Calculations on TiO5C4 in P4 with r2SCAN+rVV10 yield a frequency of the lowest-lying optical mode of 156 cm^-1, an ω_max(Γ) with LO–TO splitting of 1852 cm^-1, a total width Δω of the hyperbolic spectral ranges of 570 cm^-1 and an ω_min of the polar optical modes of 200 cm^-1.